Calculated properties

With PBEsol, we obtain for YCo$_{2}$P$_{2}$ (I4/mmm) a formation energy from the elements of -1.14 eV atom⁻¹.

With PET-OMat-S (machine-learned potential), we obtain for CoCu (P-3m1) a formation energy from the elements of 0.05 eV atom⁻¹.

With PBEsol, we obtain for Mg4Ti4FeRu3Ni4 (P-43m) a formation energy from the elements of -0.27 eV atom⁻¹.

Calculations on MoVPt$_{2}$Se$_{8}$ (P2/m) with r²SCAN+rVV10 yield a formation energy from the elements of -0.47 eV atom⁻¹.